Computed values

compound  space group  theory  remark  formation energy [eV per atom]  observed
Nb2PdPt5  C222  PBEsol  -  -0.7  -
Ti2InN  P63/mmc  PBEsol  -  -1.2  -
FeGa  Pm-3m  RPA@PBEsol  doubtful: it includes the strain energy of another functional's geometry  -0.1  -
orthorhombic MnCoRhSn  Pmmm  OFR2  -  -0.2  -
rhombohedral Ag<sub>3</sub>PO<sub>4</sub>  R3c  PBEsol  -  -1.1  Ag3PO4 (P-43n): formation enthalpy = -988.31 kJ/mol, or -1.2804 eV/atom
cubic ZnV<sub>2</sub>N<sub>4</sub>  Fd-3m  PBEsol  -  -0.6  -
cubic Mg<sub>4</sub>HfSnO<sub>8</sub>  F-43m  revTPSS  -  -2.7  -
hexagonal Ca<sub>2</sub>LaSi<sub>6</sub>  P6/mmm  AM05+SOC  doubtful: it includes the strain energy of another functional's geometry  -0.5  -